DFT results

ordered NbAs$_{0.5}$P$_{0.5}$ (No. 44), +1% biaxial strain parallel to (001) by PET-OMAD-S (machine-learned potential) (remark: without LO-TO splitting) → ω$_{max}$(Γ) 355 cm-1
ordered Ga$_{0.5}$Al$_{1.5}$O$_{3}$ (No. 148), R$\bar{3}$ chemical order, 50% hetero-pairs by revPBE+D3(BJ) (remark: doubtful: it includes the strain energy of another functional's geometry) → energy relative to the ordered R3 structure 4.635 meV/atom
SnTi$_{3}$ (No. 221), uniaxial strain ε = -0.75% along [001] by SCAN → DOS near E$_{F}$ (about ±0.2 eV) 1.205 states/eV per atom, mean carrier speed at the Fermi energy 1.925 10⁵ m/s
HfSSe (No. 156), uniaxial strain ε = -0.75% along [1$\bar{1}$00] by PBE+D3(BJ) → strain-induced change in total energy 0.541 meV/atom, applied uniaxial stress (σ > 0 for tension) -0.950 GPa
IRb (No. 225), using the KI cell parameters by GW (G0W0@LDA) → calculated energy band gap 6.1 eV; vs observed: unstrained IRb (NaCl structure, Fm-3m): band gap = 6.15 eV
GeN$_{4}$Si$_{2}$ (No. 11), +1% biaxial strain parallel to (001) by GFN1-xTB (tight binding) → effective mass of electrons 1.11 m_e
AsIn$_{6}$P$_{5}$ (No. 21), +1% biaxial strain parallel to (001) by PET-OMAD-S (machine-learned potential) → mean atomic volume 26 Å³ per atom
CrZrN2 (P4/mmm) by PBEsol → magnetic moment 0.7 μB per atom
W2Re2S3Se5 (P3m1) by PBE+D3(BJ) → ρ$_{calc}$ 9.121 g/cm³, avg. NN distance r$_{NN}$ 2.463 Å, length of lattice vector a 3.225 Å, c lattice constant 24.88 Å, average Re-site bond length (6 nearest neighbors) 2.466 Å
cubic spinel CdCr$_{2}$O$_{4}$, AFM, alternating (001) planes by PBEsol → ρ$_{calc}$ 5.917 g/cm³, avg. NN distance r$_{NN}$ 2.014 Å; vs observed: CdCr2O4 (Fd-3m): density = 5790 kg/m³, or 5.79 g/cm³
BF$_{4}$Rb (No. 63) by PBEsol → effective mass of electrons 0.63 m_e
NbMo (Cmmm), +1.5% biaxial strain in the (100) plane by r²SCAN → length of lattice vector a 3.188 Å, cell parameter along the b axis 4.664 Å, c lattice constant 4.573 Å, ρ$_{calc}$ 9.225 g/cm³, avg. NN distance r$_{NN}$ 2.787 Å, shortest bond length from Mo to its first coordination sphere 2.787 Å
Na3AlP2 (C2/c) by HSE06@PBE → calculated min. direct gap 2.342 eV
C$_{3}$Mo$_{2}$N$_{4}$Ti$_{5}$ (No. 8), +3% biaxial strain parallel to (001) by MACE-MPA-0 (machine-learned potential) → mean atomic volume 10 Å³ per atom
CdCsSb (No. 129) by r2SCAN+D4 → calculated energy band gap 0.0 eV
ordered InP$_{0.5}$As$_{0.5}$ (No. 115), +2.4% biaxial strain parallel to (001) by GFN1-xTB (tight binding) (remark: without LO-TO splitting) → ω$_{max}$(Γ) 319 cm-1